First-principles data

interstitial Si near the interface of HfO2/SiO2 on Si(001), 1.3 Å into the amorphous HfO2 from interface 2, the first interface of SiO2 with HfO2, bonded to 1 Hf + 3 O at charge +2, bonded to 3 O + 1 Si at charge 0 by DFT-HSE06 (remark: one site in one model; one charge is only metastable; includes a wider rearrangement of the stack; its depth differs with its charge; this method missed its lab check) → +1/0 trap level above the silicon valence band edge 1.20 eV, trap level depth E_c − E_t for the +1/0 transition, relative to E_c of silicon -0.07 eV, +1/0 trap level above the valence band edge of amorphous SiO₂ 4.70 eV, E_CBM(a-SiO₂) − ε(+1/0) 2.77 eV, +1/0 trap level above the valence band edge of amorphous HfO₂ 4.39 eV, E_CBM(a-HfO₂) − ε(+1/0) 1.16 eV
near-interface B_Si–H complex in SiO₂/Si(001) model 2, 2.8 Å on the silicon side of interface no. 1 by HISS (remark: one site in one model; the same calculation in HSE06 missed its lab check) → 0/-1 trap level above the silicon valence band edge 1.14 eV
B on Si's site with added H near the interface of HfO2 on Si(001), 8.6 Å into the Si from interface 1, the upper (001) face of Si against HfO2 by DFT-r2SCAN (remark: one site in one model; one charge is only metastable; the passivant doesn't stay bonded at the defect; the same calculation in HSE06 missed its lab check) → -1/-2 trap level above the silicon valence band edge 1.35 eV
O-vacancy defect near the interface between Al₂O₃ and Si(001), 1.0 Å into amorphous Al₂O₃ from interface 2, the lower Si(001) face against Al₂O₃, site bonded to 2 Al + 1 Si by DFT-HSE06 (remark: one site in one model; one charge is only metastable; a nearby site is lower; a lower state of another sort isn't counted; a lower structure may be missing; this method missed its lab check) → +2/0 trap level above the silicon valence band edge -0.39 eV, trap level depth E_c − E_t for the +2/0 transition, relative to E_c of silicon 1.52 eV, +2/0 trap level above the valence band edge of amorphous Al₂O₃ 2.96 eV, E_CBM(a-Al₂O₃) − ε(+2/0) 2.48 eV
interstitial H near the interface of Si3N4 on Si(111), 3.1 Å into the amorphous Si3N4 from interface 2, bonded to 2 Si at charge +1, bonded to 1 Si at charge -1 by HISS (remark: one site in one model; one charge is only metastable; includes a wider rearrangement of the stack; not converged with the cell's size; its depth differs with its charge; the same calculation in HSE06 missed its lab check) → +1/-1 trap level above the silicon valence band edge 1.62 eV
Si vacancy defect near the (001) Si/Si₂N₂O interface, 0.9 Å into the Si from interface 2, at a site bonded to 1 N + 1 O + 2 Si by TASK (remark: one site in one model; one charge is only metastable; includes a wider rearrangement of the stack; the carrier is trapped on other atoms nearby; the same calculation in HSE06 missed its lab check) → -1/-2 trap level above the silicon valence band edge 1.08 eV
a Si vacancy near the interface of Si4O5N2 on Si(001), 2.1 Å into the Si from interface 1, at a site bonded to 4 Si by DFT-HSE06 (remark: one site in one model; a nearby site is lower; a lower state of another sort isn't counted; a broken-symmetry spin state; this method missed its lab check) → +1/0 trap level above the silicon valence band edge 0.40 eV, trap level depth E_c − E_t for the +1/0 transition, relative to E_c of silicon 0.72 eV, +1/0 trap level above the valence band edge of amorphous Si₄O₅N₂ 2.90 eV, E_CBM(a-Si₄O₅N₂) − ε(+1/0) 3.10 eV, 0/-1 trap level above the silicon valence band edge 0.80 eV, trap level depth E_c − E_t for the 0/-1 transition, relative to E_c of silicon 0.33 eV